{"compound": "HfAu4Hg", "space_group": "C2/m", "method": "BEEF-vdW", "remark": "doubtful: it relaxed to a cell whose proportions differ from the given one's by over 8%", "calculated energy gap [eV]": 0.00}
{"compound": "MgCa4S5", "space_group": "Immm", "method": "HSE06", "remark": "doubtful: it includes the strain energy of another functional's geometry", "formation energy from the elements [eV/atom]": -2.12}
{"compound": "TaSi2", "space_group": "P3212", "system": "Bi substituting for Si, 1 in 18", "method": "LDA", "remark": "doubtful: it includes the strain energy of another functional's geometry", "substitutional energy [eV]": 3.26}
{"compound": "Ca2Pt7GaP3", "space_group": "I-4m2", "system": "neutral Ga-on-Pt antisite (site 1 of 4), 26-atom cell, from the pure elements", "method": "r2SCAN+D3(BJ)-ATM", "defect formation energy [eV]": 0.96}
{"compound": "Pt2Sn2TiSe10", "space_group": "P3m1", "system": "substitutional indium on the platinum site (InPt) (site 1 of 2), substitution level 1/6", "method": "HSE06", "remark": "doubtful: it includes the strain energy of another functional's geometry", "substitutional energy [eV]": 0.40}
{"compound": "Mo2Ta2S3Se5", "space_group": "P3m1", "system": "neutral missing selenium atom (VSe) (site 1 of 5), 48-atom supercell", "method": "rVV10", "D(E) averaged from about 0.4 eV below to about 0.4 eV above EF [states/eV per atom]": 0.457}
{"compound": "Ag14InSn", "space_group": "P4/mmm", "system": "neutral Ag vacancy (site 1 of 5), 32-atom cell", "method": "PBEsol", "D(E) averaged from about 0.4 eV below to about 0.4 eV above EF [states/eV per atom]": 0.293}
{"compound": "NbYSi", "space_group": "P4/nmm", "system": "(100) slab, 13.9 Å thick layer", "method": "r2SCAN", "electron work function [eV]": 3.72}